Computed values

| crystal | symmetry | case | method | remark | result | measured |
|---|---|---|---|---|---|---|
| AgSnBi | I4mm | - | BLYP | doubtful | average electron speed at the Fermi level 7.885 10⁵ m/s | - |
| Sc₈C₂O(110) slab | C2/m | 5.6 Å film | HSE06 | - | mean density of states in a window of roughly ±0.2 eV centred on EF 0.692 states/eV per atom | - |
| TiW₅PtAl | Pmm2 | - | PBEsol | - | volume per atom 15.3 Å³/atom | - |
| Sc₂NbB₆ | P6/mmm | - | PBEsol | - | mean density of states in a window of roughly ±0.4 eV centred on EF 0.178 states/eV per atom; shear modulus (VRH average) 243.3 GPa; polycrystalline Young's modulus (Hill) 543.6 GPa; C11 594.3 GPa; C12 50.52 GPa; C13 103.0 GPa | - |
| Rb₂AuCuTe₂(010) slab | C2/m | 8.1 Å film | r2SCAN | - | E_vac − E_CBM 2.91 eV | - |
| ZnPS₃ | R3̄ | Se_S, 1 in 24 | r²SCAN+D3(BJ) | - | a-axis length 5.948 Å; unit cell dimension c 19.27 Å; average distance from the dopant site to its nearest neighbor 2.182 Å; change in average atomic volume 0.741 % | - |
| NbSi(001) slab | P2₁3 | 7.5 Å film | HSE06 | doubtful: it includes the strain energy of another functional's geometry | surface energy 2.11 J/m² | - |
| Cr4Fe | I4/m | - | TM | - | calculated band-gap energy 0.00 eV | - |
| Ba2CuP2O8 | - | (001) film, about 13 Å thick, with Se for the outermost O | HSE06 | - | largest local magnetic moment (spin contribution) 0.728 μB | - |
| AuAsTe | Pnma | neutral v_Te, 24-atom cell | HSE06 | - | mean density of states in a window of roughly ±0.4 eV centred on EF 0.266 states/eV per atom | - |
| MgCd2STe2 | Cm | - | OFR2 | doubtful | direction-averaged hole mass mh (harmonic mean) 0.313 m_e | - |
| IrCo₆Pt | P6̄m2 | neutral Nᵢ, 24-atom cell | BEEF-vdW | doubtful | net spin magnetic moment per cell 32.91 μB | - |
| ZrPt₄S₅Se₅ | Cm | two-dimensional crystal, 2 layers | PBEsol | doubtful | E_vac − E_CBM 4.99 eV | - |
| CdS(101) slab | P4₂/mnm | 10.7 Å film | r2SCAN | - | calculated band-gap energy 2.06 eV | bulk CdS (β): band gap 2.5 eV (single crystal) |
| RhPd₃Ge₄ | Pm | neutral v_Pd (site 3 of 3), 32-atom cell | r2SCAN | - | mean density of states in a window of roughly ±0.4 eV centred on EF 0.276 states/eV per atom | - |
| Sr2Fe2OS2F2 | I4/mmm | neutral O interstitial, 36-atom cell | HSE06 | - | largest local magnetic moment (spin contribution) 3.558 μB | - |
| YAu2 | I4/mmm | (001) surface, 8.9 Å film | r2SCAN | - | average nearest-neighbor distance 2.991 Å; film thickness t from the outermost nuclear positions 7.435 Å; smallest interatomic separation 2.988 Å | - |
| Ca3SO5 | Imm2 | - | PBEsol | - | bulk modulus B0 76 GPa | - |
| Hf₂Ti₃Nb₃C₄ | P3m1 | neutral Hf_Nb (site 1 of 3), 48-atom cell | r²SCAN+SOC | - | mean density of states in a window of roughly ±0.4 eV centred on EF 0.611 states/eV per atom | - |
| Ta2Au | Fmmm | (100) surface, 9.1 Å film | HSEsol | - | mean density of states in a window of roughly ±0.2 eV centred on EF 0.654 states/eV per atom | - |
| MoNi2 | - | (001) film, about 11 Å thick, with Co for the outermost Ni | PBEsol | - | vacuum work function 4.33 eV | - |
| NbTi₂C₃(101̄0) slab | P3̄m1 | 10.7 Å film | PET-OMAD-S (machine-learned potential) | - | surface energy 3.95 J/m² | - |
| Ni₃AuIn₂ | P6̄m2 | neutral In_Ni, 36-atom cell, from the pure elements | r2SCAN | - | E_form 0.44 eV | - |
| Ti3TaNb | - | (110) film, about 10 Å thick (on the ordered crystal's own axes), with V for the outermost Nb | BEEF-vdW | - | mean density of states in a window of roughly ±0.2 eV centred on EF 1.576 states/eV per atom; spin polarization near the Fermi level -0.17 %; largest local magnetic moment (spin contribution) 1.481 μB | - |